First-principles data

[r2SCAN] N on O's site in amorphous InGaZnO4, at an O site originally bonded to Ga at 1.89 Å, Ga at 1.89 Å, In at 2.20 Å (remark: a learned potential made the glass; not checked against measurements, and a related check on crystals missed; one site in one model): reaction energy of filling the O vacancy (negative if favourable) (from ½N2, charge 0 when empty and -1 when filled, Fermi level at the conduction band minimum) = 0.12 eV, reaction energy of filling the O vacancy (negative if favourable) (from ½N2, charge +2 when empty and -1 when filled, Fermi level at the conduction band minimum) = 1.37 eV